DFT results

Compound & Symmetry & System & Functional & Remark & Result \\
\hline
MgSn3Zn2O6 & Cm & neutral Sn vacancy (site 3 of 3), 24-atom cell, from the pure elements & SevenNet-0+D3(BJ) (machine-learned potential) & - & ΔE_f 2.87 eV \\
Au₂Al & - & (110)-oriented slab, ca. 8 Å thick, outermost aluminum exchanged for magnesium & DFT (PBEsol) & - & average distance from each atom to its closest neighbor 2.573 Å; distance between the outermost atomic planes 6.987 Å; substituent–host NN distance in the slab 2.650 Å \\
rhombohedral Mg₃VRh₄ & #166 & - & HSE06 hybrid DFT & - & density of states N(E) averaged over approximately E_F ± 0.4 eV 0.350 states/eV per atom \\
MgZnSSe & Cm & Li substituting for Zn (site 1 of 3), 1 in 9 & MS0 & doubtful: it includes the strain energy of another functional's geometry & substitutional energy 0.34 eV \\
tetragonal BaCaZn & #129 & - & HSE06 hybrid DFT & - & calculated energy band gap 0.00 eV \\
hexagonal ScRh₆As₄ & #187 & - & r2SCAN meta-GGA & - & length of lattice vector a 7.210 Å; c-axis length 3.720 Å \\
Pd5AgSi & P4/mmm & Mg substituting for Ag, 1 in 4 & HSE06 hybrid DFT & - & substitutional energy -1.98 eV \\
orthorhombic ordered Cd₀.₆Hg₀.₄S & #44 & - & PET-OMat-S (machine-learned potential) & without LO-TO splitting & highest optical phonon frequency at Γ 271 1/cm \\